First-principles data

crystal, case, functional, remark, wave number (harmonic) [cm^-1], harmonic wavenumber after deuteration (H → D) [cm^-1]
α-cristobalite SiO2(101) with 4.9 single silanols per nm², "band of the Si-O stretch of OH bonded to Si (one mode per cell) at the reacting site after the step O-SiMe3* + GaMe3 → O-GaMe2* + SiMe4 (earlier: SiMe3(NMe2) binds at O-H and loses NMe2 as HNMe2), 1.6 nm² cell", r²SCAN+rVV10, such values missed their lab check in r2SCAN+rVV10; the product may have lower forms, 921, 926